| Compound | Symmetry | Method | Surface energy per unit area [J m-2] |
|---|---|---|---|
| rhombohedral Ti2AsTe2 (0001) surface | R-3m | r²SCAN+rVV10 | 0.19 |